Calculations on SnZn2SiN4 (space group Pc) with DFT (PBE) yield a calculated bandgap of 1.59 eV. With HSE06@PBE, we obtain for BeZnSTe (space group Cm) a calculated bandgap of 2.49 eV. With DFT (PBE), we obtain for Al2In6Te7S (space group Amm2) (remark: doubtful: the gap is so narrow that the bands may be crossed or inverted) a calculated bandgap of 0.04 eV. Calculations on Si replacing As in AlAgAs2P2 (space group C2) (1 in 8) with DFT (r2SCAN) yield a lattice parameter along the a axis of 10.32 Å, a b of 4.367 Å, a c of 7.300 Å, a mean distance between the dopant and its 4 nearest neighbours of 2.382 Å and a relative change in volume per atom of -0.357 %. Calculations on a 2D form of Zn6P3I2Cl with DFT-LDA (remark: doubtful) yield an E_vac − E_VBM of 4.07 eV. Calculations on an Al9Nb2Ti(100) slab (space group C2/m) (20.4 Å film) with PET-OMat-S (machine-learned potential) yield a surface energy per unit area of 1.56 J/m2. With DFT (r2SCAN), we obtain for a ReTiSi(10-10) slab (space group P-62m) (19.5 Å film) a D(E) averaged from about 0.2 eV below to about 0.2 eV above E_F of 0.427 states/eV per atom. With r2SCAN+SOC, we obtain for a PbCdNa2(110) slab (space group F-43m) (8.0 Å film) a D(E) averaged from about 0.2 eV below to about 0.2 eV above E_F of 0.349 states/eV per atom. With DFT (PBEsol), we obtain for RuBiO3 (space group R3c) (remark: doubtful) a D(E) averaged from about 0.4 eV below to about 0.4 eV above E_F of 0.588 states/eV per atom. With DFT (PBE), we obtain for a MoWGeSi3(110) slab (space group P4mm) (9.1 Å film) a WF of 4.30 eV. With PBE0@PBE, we obtain for a (11-20) surface slab of germanium telluride (about 13 Å thick, with Pb for the outermost Ge) an electron affinity of 3.28 eV. With PBE+D3(BJ), we obtain for a sheet of 2H-NbS2 (space group P63/mmc) (2 layers) a cleavage energy E_cl of 0.55 J/m2. With DFT (PBEsol), we obtain for a SnTiSe4(110) slab (space group Imma) (10.4 Å film) an E_vac − E_VBM of 5.73 eV. With PBEsol+D3(BJ), we obtain for a sodium(0001) slab (space group P63/mmc) (6.2 Å film) a calculated bandgap of 0.00 eV. Experimentally, bulk Na (bcc, Im-3m) has a band gap of 0 eV (a metal, no gap). Calculations on an anatase-type iridium oxide(110) slab (6.8 Å film) with r2SCAN+D3(BJ) yield a D(E) averaged from about 0.2 eV below to about 0.2 eV above E_F of 0.627 states/eV per atom. With DFT-LDA, we obtain for a columbite titanium dioxide(001) slab (9.8 Å film) a calculated minimum direct band gap of 2.481 eV. Measurements on bulk TiO2 (anatase, I41/amd) find a smallest direct gap of 3.5 eV. With rev-vdW-DF2, we obtain for a sheet of ZrTiTe4 (space group P2/m) (1 layer) a WF of 5.05 eV. With DFT (PBE), we obtain for WHfN2 (space group P-6m2) a cell volume per atom of 11.1 Å^3/atom. With SevenNet-l3i5 (machine-learned potential), we obtain for a neutral H vacancy defect in InHF2 (space group P4/mmm) (32-atom cell, from the pure elements) a ΔE_f of -0.60 eV. With revPBE, we obtain for Sr2SnBiP2 (space group P4mm) a D(E) averaged from about 0.4 eV below to about 0.4 eV above E_F of 0.297 states/eV per atom. Calculations on SnSi2CGe2 (space group Cm) with DFT (PBEsol) yield a formation energy per atom of 0.34 eV per atom. With PBE+D3, we obtain for a neutral Al vacancy defect in AlGaN2 (space group C222) (under -1.5% of biaxial strain in the (110) plane ({100} on the underlying cubic axes), 32-atom cell, from the pure elements) (remark: doubtful: it includes the strain energy of another functional's geometry) a ΔE_f of 9.14 eV. With MACE-MPA-0 (machine-learned potential), we obtain for TiAl3O6 (space group R3) a formation energy per atom of -3.07 eV per atom. With r2SCAN+SOC, we obtain for a (110) surface slab of In2CuAu3 (about 8 Å thick, with Sn for the outermost In) a D(E) averaged from about 0.2 eV below to about 0.2 eV above E_F of 0.397 states/eV per atom. Calculations on an Al5Cu2Ag2Ni(010) slab (space group Cm) (8.2 Å film) with DFT (PBEsol) yield a surface energy per unit area of 1.43 J/m2. Calculations on a zinc-blende copper(I) chloride(110) slab (5.6 Å film) with r2SCAN+D3(BJ) yield an electron affinity of 3.72 eV. Calculations on Si3GeCSn (space group Cm) with rSCAN (remark: doubtful) yield a D(E) averaged from about 0.4 eV below to about 0.4 eV above E_F of 0.121 states/eV per atom. With PET-MAD-S 1.6 (machine-learned potential), we obtain for Cd2HgS2Se (space group Cm) a cell volume per atom of 26.8 Å^3/atom. Calculations on a Ge2N2O(110) slab (space group Cmc21) (9.8 Å film) with DFT (PBEsol) yield a nearest-neighbor distance averaged over all atoms of 1.792 Å, a z_max − z_min of the slab's atomic positions of 8.286 Å and a shortest interatomic distance d_min of 1.746 Å. Calculations on a MoWNb(010) slab (space group Fmm2) (9.0 Å film) with DFT (PBE) yield a WF of 4.73 eV. With DFT-LDA, we obtain for a PbGe2C(11-20) slab (space group P-6m2) (3.9 Å film) (remark: doubtful: it includes the strain energy of another functional's geometry) a surface energy per unit area of 0.97 J/m2. With DFT (PBEsol), we obtain for a neutral Ba vacancy defect in tetragonal barium titanate (space group P4mm) (30-atom cell) an average outward displacement of the defect's nearest neighbors of 0.041 Å and a maximum host-atom displacement Δr_max of 0.089 Å.